Computed values

crystal; space group; system; functional; remark; result; experiment
rock salt LiCl; -; (001) surface, slab thickness = 15.4 Å; PBE; -; ionisation energy 7.05 eV; -
Al5NP4; Imm2, no. 44; (100) surface, slab thickness = 5.6 Å; PBE; -; theoretical lowest direct bandgap 0.542 eV; -
ordered In0.25Ga0.75Se; P3m1, no. 156; Sb replacing Se (Sb_Se) (site 3 of 4), 6.25% Sb doping, -1% biaxial strain in the (0001) plane; HSE06; -; "theoretical maximum gap around the Fermi energy 0.969 eV; theoretical energy separation between the highest filled and lowest empty states 0.000 eV"; -
α-LiFeO2-type InLiO2; -; (110) surface, slab thickness = 7.7 Å; r²SCAN; -; "average nearest-neighbor distance ⟨dNN⟩ 2.037 Å; film thickness measured between the outermost atomic centers 6.064 Å; closest atom–atom distance 1.915 Å"; -
ordered Sn0.5Si0.5; I-4m2, no. 119; (100) surface, slab thickness = 8.0 Å; SevenNet-0 (machine-learned potential); -; surface energy per unit area 0.27 J/m²; -
Al6FeMo; C2/m, no. 12; (010) surface, slab thickness = 5.5 Å; PBEsol; doubtful; surface energy per unit area 1.88 J/m²; -
NiSnO2Cl2; Pmm2; neutral Cl vacancy (next to 2 Ni), 24-atom cell; rev-vdW-DF2; -; theoretical energy separation between the highest filled and lowest empty states 0.056 eV; -
ZrHfBa2O6; P4/mmm, no. 123; neutral F in an interstitial position (F_i), 30-atom supercell, referenced to the pure elements; SevenNet-l3i5 (machine-learned potential); -; formation enthalpy -0.32 eV; -
Al5Co2; C2/m, no. 12; Fe replacing Co (Fe_Co), 25% Fe substitution; PBEsol; -; density of states within about 0.4 eV of the Fermi energy 0.449 states/eV per atom; -
Al2YSi2; P-3m1, no. 164; (11-20) surface, slab thickness = 4.2 Å; PBEsol; -; surface energy per unit area 1.19 J/m²; -
AlGaNP; P3m1, no. 156; (11-20) surface, slab thickness = 5.3 Å; RPBE; doubtful: it includes the strain energy of another functional's geometry; surface energy per unit area 0.60 J/m²; -
PbTh; R-3m, no. 166; (11-20) surface, slab thickness = 7.0 Å; PBEsol; -; theoretical electronic band gap 0.00 eV; -
Zn2Cd3MgO6; P3m1, no. 156; neutral O monovacancy (V_O) (site 4 of 6), 36-atom supercell, referenced to the pure elements; SevenNet-0 (machine-learned potential); -; formation enthalpy 3.30 eV; -
W3S5Se; Cm, no. 8; atomically thin sheet, 1 layer thick; PET-MAD-S 1.6+D3(BJ) (machine-learned potential); -; cleavage energy Ecl 0.49 J/m²; -
WMoB4; R3m; -; PBE; doubtful: it includes the strain energy of another functional's geometry; ΔEf -0.41 eV atom⁻¹; -
TiN; -; (001) surface, slab thickness = 6.3 Å; rev-vdW-DF2; -; work function φ 3.08 eV; TiN (Fm-3m): work function 4.7 eV
CuPt-ordered GaP0.5As0.5; -; Cd replacing Ga (Cd_Ga) (next to 3 As and 1 P), 1/14 substitution; PBE; -; "lattice parameter a 3.983 Å; unit-cell parameter c 19.72 Å; average nearest-neighbor distance at the 4-coordinate dopant site 2.576 Å; change in cell volume per atom 1.396 %"; -
Hf4N3; I4/mmm, no. 139; (100) surface, slab thickness = 6.7 Å; PET-MAD-S 1.6 (machine-learned potential); -; surface energy per unit area 1.81 J/m²; -
ζ-Nb2O5; -; N replacing O (N_O) (next to 1 Nb), 1/20 substitution; PBEsol; -; "total magnetic moment per cell 1 Bohr magnetons; largest local spin magnetic moment μ_spin 0.477 Bohr magnetons"; -
cubic Sn2K2O3; -; -; LAK; -; "theoretical maximum gap around the Fermi energy 1.482 eV; theoretical energy separation between the highest filled and lowest empty states 1.482 eV"; -
ZnSiO3; C2/m, no. 12; (100) surface, slab thickness = 19.9 Å; PBE; -; surface energy per unit area 1.44 J/m²; -
Nb4Ta4C5P3; Cm, no. 8; -; PBEsol; -; ΔEf -0.36 eV atom⁻¹; -
TiZrBa2O6; P4mm, no. 99; -; PW91; -; ΔEf -3.36 eV atom⁻¹; -
CsCaH3; R-3m; Y substituting for Ca, under -1% of biaxial strain in the (111) plane (on the ordered crystal's own axes), 1 in 7; MACE-MPA-0+D3(BJ) (machine-learned potential); -; substitution energy 0.13 eV; -
ordered Sn0.5Ge0.5; F-43m, no. 216; P replacing Ge (P_Ge), 12.5% P substitution; PBE+D3; -; density of states within about 0.4 eV of the Fermi energy 0.169 states/eV per atom; -
SnGaCa2; Amm2, no. 38; (010) surface, slab thickness = 4.5 Å; LDA; -; density of states within about 0.2 eV of the Fermi energy 0.616 states/eV per atom; -
Bi2GeO5; Cmc2_1, no. 36; neutral F in an interstitial position (F_i), 32-atom supercell, referenced to the pure elements; SevenNet-l3i5 (machine-learned potential); -; formation enthalpy -1.09 eV; -
WSiC2; P63mc; -; PBEsol; -; density of states within about 0.4 eV of the Fermi energy 0.444 states/eV per atom; -
Ga2InScO6; R3, no. 146; Sn replacing Ga (Sn_Ga) (site 2 of 2), 25% Sn substitution; PBEsol; doubtful; "total magnetic moment per cell 0.053 Bohr magnetons; largest local spin magnetic moment μ_spin 0.014 Bohr magnetons"; -
GaBP2; R3m; Zn substituting for B, under +1.6% of biaxial strain in the (0001) plane ({111} on the underlying cubic axes), 14.3% Zn; PBE+D3(BJ); -; "theoretical maximum gap around the Fermi energy 0.924 eV; theoretical energy separation between the highest filled and lowest empty states 0.000 eV"; -
ordered Sn0.5Si0.5S2; P-4m2, no. 115; As replacing S (As_S) (next to 2 Si), 1/16 substitution; MACE-MPA-0+D3(BJ) (machine-learned potential); -; substitution energy 1.55 eV; -
alpha-V2O5; Pmmn; (010) surface, 5.8 Å film; PET-MAD-S 1.6 (machine-learned potential); -; surface energy per unit area 0.73 J/m²; -